Calculated properties

| Formula | Space group | System | observed | Theory | Remark | Specific surface energy [J/m^2] |
|---|---|---|---|---|---|---|
| (0 0 1)-oriented GaAl₂ surface | I4/mmm | 5.9 Å thick layer | - | PBE+D2 | doubtful: it includes the strain energy of another functional's geometry | 1.24 |
| (1 1 0)-oriented Cu₂InAl₃ surface | Fmm2 | 6.6 Å thick layer | - | PBE | - | 0.84 |
| TiTaWMo | Cmm2 | (010) surface, 4.5 Å film | - | LDA | - | 2.83 |
| Au | Fm-3m | (001) surface, 10.4 Å film | Au (fcc, Fm-3m): mean surface energy 1.4 J/m² (solid surface tension) | CHGNet 0.3.0 (machine-learned potential) | - | 0.42 |